compound & case & theory & peak force opposing OH ejection [eV/Å] & increase in OH height at maximum force F$_{max}$ [Å] & polar emission angle of OH on clearing the surface [°] & in-plane COM kinetic energy of the outgoing OH as it escapes the surface [eV] & rovibrational kinetic energy of OH as it clears the surface [eV] & E$_k$(slab) when the OH gets clear of the surface [eV] \\
\hline
initially bare α-quartz SiO2(0001), closed by siloxane bridges, then modified (added HCl: 3.5 per nm²) & recoil ejection of OH from the surface, kick along the outward normal to the group OH as a whole, which has 1 O-Si bond to the surface and whose O lies 0.72 Å below the highest atom, 1.44 nm² cell at 0 K, one trajectory after a recoil of 6.983 eV & r2SCAN molecular dynamics & 4.98 & 0.44 & 31 & 0.10 & 0.00 & 0.37 \\